Calculated properties

DFT-r2SCAN predicts that an O atom (bonded to 2 In and 1 Ga; 2.93 Å from the defect) at interstitial H (charge -1; as a hydroxyl; nearest metals Ga at 2.4 Å, Ga at 2.5 Å, Ga at 2.8 Å, In at 2.9 Å and In at 3.2 Å) in indium gallium oxide (amorphous, 1 In per 2 Ga) (remark: such values missed their lab check; a learned potential made the glass; metals trap two of the electrons, and in HSE06 such forms are almost never as stable as charge +1; includes a lasting rearrangement of the glass) has a NQCC C_Q for ¹⁷O of 5.27 MHz and a quadrupole asymmetry parameter η of 0.16. DFT-r2SCAN predicts that an O atom (bonded to 3 In; 2.59 Å from the defect) at interstitial H (charge +1; as a hydroxyl; nearest metals In at 2.5 Å, Ga at 2.6 Å, In at 2.7 Å, In at 2.7 Å and In at 2.7 Å) in amorphous 3:1:1 indium-gallium-zinc oxide (remark: such values missed their lab check; a learned potential made the glass) has a NQCC C_Q for ¹⁷O of 6.60 MHz and a quadrupole asymmetry parameter η of 0.20. r2SCAN with semicore states predicts that an O atom (bonded to 1 In, 1 Ga and 1 Zn at 1.84 to 2.12 Å) in amorphous 2:3:1 indium-gallium-zinc oxide (defect-free quenched configuration #8) (remark: such values missed their lab check; a learned potential made the glass) has a NQCC C_Q for ¹⁷O of 4.36 MHz. r2SCAN with semicore states gives an O atom (bonded to 1 In, 1 Ga and 1 Zn at 1.91 to 2.09 Å) in amorphous 3:2:1 indium-gallium-zinc oxide (defect-free quenched configuration #5) (remark: such values missed their lab check; a learned potential made the glass) a NQCC C_Q for ¹⁷O of 3.57 MHz. DFT-r2SCAN predicts that an O atom (bonded to 1 In and 2 Ga; 3.77 Å from the defect) at an O vacancy holding one H (charge -1; as H on metal; the missing O was bonded to 2 Ga and 1 Zn; nearest metals Ga at 1.5 Å, Ga at 1.6 Å, Zn at 2.0 Å, Ga at 3.5 Å and Zn at 3.5 Å) in amorphous 1:3:2 indium-gallium-zinc oxide (remark: such values missed their lab check; a learned potential made the glass; metals trap two of the electrons, and in HSE06 such forms are almost never as stable as charge +1) has a NQCC C_Q for ¹⁷O of 5.05 MHz and a quadrupole asymmetry parameter η of 0.78. HSE06 on r2SCAN geometries predicts that an O atom (bonded to 1 In and 2 Ga; 2.51 Å from the defect) at an O vacancy holding two H (charge +2; as one H on metal and a hydroxyl; the missing O was bonded to 2 Ga and 1 Zn; nearest metals Ga at 1.8 Å, Ga at 1.9 Å, Zn at 2.6 Å, Ga at 2.9 Å and Ga at 3.7 Å) in amorphous 1:4:1 indium-gallium-zinc oxide (remark: such values missed their lab check; a learned potential made the glass) has a NQCC C_Q for ¹⁷O of 5.84 MHz. DFT-r2SCAN predicts that an O atom (bonded to 4 In; 2.86 Å from the defect) at interstitial H (charge +1; as a hydroxyl; nearest metals In at 2.5 Å, In at 2.7 Å, In at 2.9 Å, In at 3.2 Å and In at 3.3 Å) in indium gallium oxide (amorphous, 3 In per 1 Ga) (remark: such values missed their lab check; a learned potential made the glass) has a NQCC C_Q for ¹⁷O of -1.87 MHz and a quadrupole asymmetry parameter η of 0.11. LAK on r2SCAN geometries gives an O atom (neighbours Ga at 1.83 Å (which has 4 O), Ga at 1.92 Å (4 O), Ga at 1.96 Å (3 O); 3.3 Å from the defect) at an O vacancy (charge 0; the missing O was bonded to 3 In and 1 Ga; nearest metals Ga at 1.6 Å, In at 2.1 Å, In at 2.6 Å, In at 2.6 Å and Ga at 3.6 Å) in amorphous In-Ga oxide (In:Ga = 1:1) (remark: such values missed their lab check; a learned potential made the glass) a NQCC C_Q for ¹⁷O of 6.51 MHz and a quadrupole asymmetry parameter η of 0.20. DFT-r2SCAN predicts that an O atom (bonded to 1 Ga and 3 Zn; 3.06 Å from the defect) at interstitial H (charge +1; as a hydroxyl; nearest metals Zn at 2.2 Å, Zn at 2.4 Å, Ga at 2.4 Å, In at 2.7 Å and Zn at 2.8 Å) in amorphous 1:3:6 indium-gallium-zinc oxide (remark: such values missed their lab check; a learned potential made the glass) has a NQCC C_Q for ¹⁷O of 3.75 MHz and a quadrupole asymmetry parameter η of 0.54. LAK on r2SCAN geometries predicts that an O atom (bonded to 2 In and 2 Zn; 3.66 Å from the defect) at an O vacancy (charge +2; the missing O was bonded to 1 In and 3 Zn; nearest metals Zn at 2.2 Å, In at 2.3 Å, Zn at 2.3 Å, Zn at 2.5 Å and Zn at 3.3 Å) in indium zinc oxide (amorphous, 1 In per 5 Zn) (remark: such values missed their lab check; a learned potential made the glass) has a NQCC C_Q for ¹⁷O of 2.71 MHz. LAK on r2SCAN geometries gives an O atom (bonded to 3 In; 3.05 Å from the defect) at interstitial H (charge +1; as a hydroxyl; nearest metals In at 2.8 Å, In at 2.9 Å, In at 2.9 Å, In at 3.0 Å and In at 3.0 Å) in amorphous In-Ga-Zn oxide (In:Ga:Zn = 10:1:1) (remark: such values missed their lab check; a learned potential made the glass; includes a lasting rearrangement of the glass) a NQCC C_Q for ¹⁷O of 4.64 MHz. LAK on r2SCAN geometries predicts that an O atom (bonded to 1 In, 1 Ga and 1 Zn; 2.93 Å from the defect) at an O vacancy holding one H (charge +1; as H on metal; the missing O was bonded to 1 In and 2 Zn; nearest metals Zn at 1.9 Å, Zn at 2.0 Å, In at 2.1 Å, In at 3.3 Å and Ga at 3.4 Å) in amorphous 3:1:2 indium-gallium-zinc oxide (remark: such values missed their lab check; a learned potential made the glass; the sign means little, as η is near 1) has a NQCC C_Q for ¹⁷O of 3.66 MHz. LAK on r2SCAN geometries predicts that an O atom (bonded to 1 Ga and 2 Zn; to 1 Ga and 3 Zn without the defect; 2.75 Å from the defect) at interstitial H (charge -1; as H on metal; nearest metals Zn at 1.6 Å, Zn at 1.8 Å, Ga at 3.2 Å, Ga at 3.4 Å and Zn at 3.5 Å) in gallium zinc oxide (amorphous, 1 Ga per 2 Zn) (remark: such values missed their lab check; a learned potential made the glass; usually not the lowest form at this charge; includes a lasting rearrangement of the glass) has a NQCC C_Q for ¹⁷O of 4.72 MHz. DFT-r2SCAN gives an O atom (bonded to 2 In and 1 Ga; 3.36 Å from the defect) at interstitial H (charge +1; as a hydroxyl; nearest metals Zn at 2.4 Å, Ga at 2.5 Å, In at 2.6 Å, In at 2.8 Å and In at 2.9 Å) in amorphous 4:1:1 indium-gallium-zinc oxide (remark: such values missed their lab check; a learned potential made the glass) a NQCC C_Q for ¹⁷O of 5.73 MHz and a quadrupole asymmetry parameter η of 0.15. DFT-r2SCAN gives an O atom (bonded to 3 Ga; 3.25 Å from the defect) at an O vacancy holding one H (charge +1; as H on metal; the missing O was bonded to 3 Ga; nearest metals Ga at 1.9 Å, Ga at 2.2 Å, Ga at 2.6 Å, Ga at 2.7 Å and Ga at 2.9 Å) in non-crystalline Ga₂O₃ (remark: such values missed their lab check; a learned potential made the glass) a NQCC C_Q for ¹⁷O of 5.85 MHz and a quadrupole asymmetry parameter η of 0.09. HSE06 on r2SCAN geometries gives an O atom (bonded to 3 Ga and 1 Zn; 2.76 Å from the defect) at interstitial H (charge +1; as a hydroxyl; nearest metals Ga at 2.4 Å, Ga at 2.5 Å, Zn at 2.5 Å, Ga at 2.6 Å and Ga at 3.4 Å) in amorphous Ga-Zn oxide (Ga:Zn = 2:1) (remark: such values missed their lab check; a learned potential made the glass; includes a lasting rearrangement of the glass) a NQCC C_Q for ¹⁷O of -2.08 MHz. DFT-r2SCAN predicts that an O atom (bonded to 1 In, 2 Ga and 1 Zn; 3.63 Å from the defect) at interstitial H (charge +1; as a hydroxyl; nearest metals Ga at 2.5 Å, Ga at 2.5 Å, Zn at 2.9 Å, In at 3.0 Å and In at 4.0 Å) in amorphous 1:2:1 indium-gallium-zinc oxide (remark: such values missed their lab check; a learned potential made the glass; includes a lasting rearrangement of the glass) has a NQCC C_Q for ¹⁷O of -3.03 MHz and a quadrupole asymmetry parameter η of 0.44. HSE06 on r2SCAN geometries predicts that an O atom (bonded to 2 In and 2 Zn; 3.10 Å from the defect) at an O vacancy holding one H (charge +1; as H on metal; the missing O was bonded to 2 In and 2 Zn; nearest metals Zn at 2.0 Å, In at 2.1 Å, In at 2.1 Å, Ga at 3.7 Å and Ga at 3.7 Å) in amorphous 5:1:6 indium-gallium-zinc oxide (remark: such values missed their lab check; a learned potential made the glass; includes a lasting rearrangement of the glass) has a NQCC C_Q for ¹⁷O of 2.26 MHz. HSE06 on r2SCAN geometries predicts that an O atom (bonded to 3 Ga; 2.84 Å from the defect) at interstitial H (charge -1; as H on metal; nearest metals Ga at 1.6 Å, Ga at 2.9 Å, In at 3.4 Å, In at 3.4 Å and Ga at 3.5 Å) in indium gallium oxide (amorphous, 1 In per 5 Ga) (remark: such values missed their lab check; a learned potential made the glass; usually not the lowest form at this charge) has a NQCC C_Q for ¹⁷O of 6.88 MHz. LAK on r2SCAN geometries gives an O atom (bonded to 2 In and 2 Ga; 3.16 Å from the defect) at an O vacancy with one H 4.0 Å away (charge -1; as H on metal; the missing O was bonded to 2 In and 1 Ga; the metals nearest to the vacant site are Zn at 1.7 Å, In at 2.0 Å, In at 2.5 Å, Zn at 3.0 Å and Ga at 3.5 Å) in amorphous InGaZnO₄ cooled from the melt at 270 K/ps (remark: such values missed their lab check; a learned potential made the glass; it may ionize in a larger cell; metals trap two of the electrons, and in HSE06 such forms are almost never as stable as charge +1) a NQCC C_Q for ¹⁷O of 3.08 MHz. r2SCAN with semicore states gives an O atom (bonded to 1 Ga and 3 Zn at 1.88 to 2.07 Å) in gallium zinc oxide (amorphous, 1 Ga per 5 Zn) (defect-free quenched configuration #5) (remark: such values missed their lab check; a learned potential made the glass) a NQCC C_Q for ¹⁷O of -2.66 MHz. r2SCAN with semicore states predicts that an O atom (bonded to 2 Ga and 2 Zn at 1.89 to 2.16 Å) in gallium zinc oxide (amorphous, 1 Ga per 1 Zn) (defect-free quenched configuration #5) (remark: such values missed their lab check; a learned potential made the glass) has a NQCC C_Q for ¹⁷O of -3.61 MHz. r2SCAN with semicore states gives an O atom (bonded to 4 In at 2.10 to 2.30 Å) in non-crystalline In₂O₃ (defect-free quenched configuration #6) (remark: such values missed their lab check; a learned potential made the glass) a NQCC C_Q for ¹⁷O of 2.48 MHz. LAK on r2SCAN geometries gives an O atom (bonded to 3 In and 1 Zn at 2.07 to 2.15 Å) in amorphous In-Zn oxide (In:Zn = 2:1) (defect-free, quenched sample 4) (remark: such values missed their lab check; a learned potential made the glass; the sign means little, as η is near 1) a NQCC C_Q for ¹⁷O of 0.53 MHz.